* zircon-type hafnium orthosilicate, defect pair of a Si-on-Hf antisite and the H interstitial, charge state +1, C1 symmetry: HSE06 at r2SCAN's lattice length of the defect's H-O bond 0.991 Å, H...O separation between the hydrogen of the defect and the closest acceptor it points towards 1.757 Å
* ordered Hf0.5Zr0.5O2 (Pc), defect pair of a substitutional Sr impurity at the Hf site and the H interstitial, polar orthorhombic phase, alternating Hf and Zr (001) layers, charge state -1, C1 symmetry: PBEsol at r2SCAN's lattice length of the defect's H-O bond 0.989 Å, H...O separation between the hydrogen of the defect and the closest acceptor it points towards 1.887 Å
* wurtzite BeO (P63mc), interstitial H, charge +1, C3v symmetry: PBEsol at r2SCAN's lattice length of the defect's H-O bond 0.973 Å, H...O separation between the hydrogen of the defect and the closest acceptor it points towards 2.126 Å
* corundum (aluminum oxide), defect pair of a substitutional Mg impurity at the Al site and the H interstitial, charge state 0, C1 symmetry: HSE06 at r2SCAN's lattice length of the defect's H-O bond 0.993 Å, H...O separation between the hydrogen of the defect and the closest acceptor it points towards 1.718 Å
* β-gallium(III) oxide, defect pair of the H interstitial and an O self-interstitial, charge state +1, 3-fold coordinated O site, C1 symmetry: r2SCAN meta-GGA minimum H-O bond distance at the defect in the 80-site cell with one k-point 1.013 Å, H···O distance from the defect's H to the nearest acceptor it faces (80-site supercell, single k-point) 1.491 Å, O-O bond distance at the defect in a 80-site cell with one k-point 1.430 Å, total spin magnetic moment 0 μ_B
* wurtzite zinc(II) oxide, defect pair of a Zn-site vacancy and the H interstitial, charge state -1, Cs symmetry: r2SCAN meta-GGA (remark: further local modes may be missing) length of the defect's H-O bond 0.982 Å, H...O separation between the hydrogen of the defect and the closest acceptor it points towards 2.513 Å, total spin magnetic moment 0 μ_B
* low quartz (silicon dioxide), defect pair of a substitutional Ga impurity at the Si site and the H interstitial, charge state 0, C1 symmetry: r2SCAN meta-GGA length of the defect's H-O bond 0.979 Å, H...O separation between the hydrogen of the defect and the closest acceptor it points towards 2.161 Å, total spin magnetic moment 0 μ_B
* monoclinic ZrO2 (P21/c), La on Zr's site next to interstitial H, charge 0, C1 symmetry: RPBE at r2SCAN's lattice (remark: the structure may be metastable in r2SCAN) length of the defect's H-O bond 0.993 Å, H...O separation between the hydrogen of the defect and the closest acceptor it points towards 1.745 Å